| crystal | case | theory | height gain of the GeH after 10.2 fs [Å] | height gain of the GeH after 21.53 fs [Å] | height gain of the GeH after 34.14 fs [Å] | height gain of the GeH after 49.46 fs [Å] | height gain of the GeH after 67.21 fs [Å] | height gain of the GeH after 87.93 fs [Å] |
|---|---|---|---|---|---|---|---|---|
| hydrogen-terminated Si₀.₅Ge₀.₅ (100) in the 2×1 reconstruction with singly capped dimer atoms | recoil ejection of GeH from the surface, single 9.832 eV recoil event, entire GeH fragment knocked perpendicularly away from the surface, initially held by 3 Ge–Si bonds with its Ge atom 1.49 Å lower than the highest atom, lateral cell area 1.22 nm², 0 K | r2SCAN molecular dynamics | 0.51 | 1.03 | 1.52 | 2.01 | 2.51 | 3.00 |